K2RuBr6 [Fm-3m], neutral K interstitial, 36-atom cell
functional: DFT-r2SCAN
largest displacement of a host atom: 0.104 angstrom

CdZn2O3 [I-4m2], (100) surface, 8.3 Å film
functional: DFT-PBEsol
surface energy: 0.9 J m⁻²

intermetallic Ir₂Co [I4/mmm], (101) surface plane, 10.3-Å-thick slab
functional: PBEsol+DMFT
calculated Eg: 0.0 eV

Zr₂CrN₃ (zirconium chromium nitride) [Immm], (001) surface plane, 9.3-Å-thick slab
functional: r2SCAN+rVV10
magnetic moment: 0.5 μB/atom